First-principles data

With GGA-PBEsol, we obtain for a neutral Hg monovacancy (site 4 of 4) in monoclinic CdHg4As2I4 (space group P2_1, no. 4) (cell size N_atoms = 44) a mean outward shift of the defect site's first shell of neighbours of -0.397 Å and a largest shift of a host atom of 0.804 Å.
Calculations on a (11-20) slab of hexagonal hafnium indium gallium nitride Hf4InGaN2 (space group P-6m2, no. 187) (film thickness 6.4 Å) with GGA-PBEsol yield a density of states within about 0.2 eV of the Fermi level of 0.503 states/eV per atom.